DFT results

According to PBEsol, In2Sb2PAs3 in Pmm2 (+3.38% shear strain between [010] and [001]) (remark: doubtful) has a DOS near E$_F$ (about ±0.2 eV) of 0.269 states/eV per atom.
At the rSCAN level, WC-type MoP shows a DOS near E$_F$ (about ±0.2 eV) of 0.385 states/eV per atom and an average electron speed at the Fermi level of 6.240 10⁵ m/s.
At the PBEsol level, Fe$_3$Al in Pm-3m (at 12 GPa) (remark: doubtful) shows a DOS near E$_F$ (about ±0.2 eV) of 0.642 states/eV per atom and a spin polarization P close to the Fermi level of -6.37 %.
According to LDA, In$_2$AsSb in C222 (-1% [100] uniaxial strain) has a DOS near E$_F$ (about ±0.2 eV) of 0.390 states/eV per atom, a total energy per atom referenced to zero strain of 0.487 meV/atom and a uniaxial stress (+ tensile, − compressive) of -0.698 GPa.